DFT (r2SCAN) predicts that the neutral molybdenum vacancy (next to 8 Mo) in NbW2Mo5 [No. 139] (cell size N_atoms = 32) has an electronic DOS in a window of about ±0.4 eV centered on the Fermi energy of 0.574 states/eV per atom. r2SCAN+SOC predicts that substitutional zinc on the aluminum site (next to 6 Al, 3 Hf and 3 Nb) in Hf3NbAl2C2 [No. 156] (1 of 8 replaced) has an electronic DOS in a window of about ±0.4 eV centered on the Fermi energy of 0.346 states/eV per atom. hybrid DFT (HSE06) gives In substituting for Ga in LaPd4Ga [Cmmm] (1 in 6) an electronic DOS in a window of about ±0.4 eV centered on the Fermi energy of 0.277 states/eV per atom. DFT (r2SCAN) gives Mg substituting for In (site 2 of 2) in PdIn [P6/mmm] (1 in 18) an electronic DOS in a window of about ±0.4 eV centered on the Fermi energy of 0.379 states/eV per atom. DFT (PBEsol) gives a neutral As vacancy in CaRhAsF [P4/nmm] (32-atom cell) an electronic DOS in a window of about ±0.4 eV centered on the Fermi energy of 0.309 states/eV per atom. DFT (PBEsol) predicts that Y3CuO [Cmcm] has an electronic DOS in a window of about ±0.4 eV centered on the Fermi energy of 0.768 states/eV per atom. optB86b-vdW predicts that substitutional lead on the zirconium site in 1T-zirconium ditelluride [No. 164] (x_Pb = 5.56%) has an electronic DOS in a window of about ±0.4 eV centered on the Fermi energy of 0.338 states/eV per atom. DFT (PBEsol) predicts that a neutral Al-on-Cu antisite in CuAl4 [I4/mmm] (25-atom cell) (remark: doubtful: the k-mesh, or the interpolation on it, may be too coarse) has an electronic DOS in a window of about ±0.4 eV centered on the Fermi energy of 0.337 states/eV per atom.